Task: estimate the r2SCAN result for CV2 (space group P-3m1).
Answer: minimum optical phonon frequency ω_min at the Γ point (imaginary modes negative) 218.6 cm^-1

Task: estimate the N12 result for ScSbSe3 (space group P21/m) (remark: doubtful: it includes the strain energy of another functional's geometry).
Answer: ΔH_f -0.9 eV per atom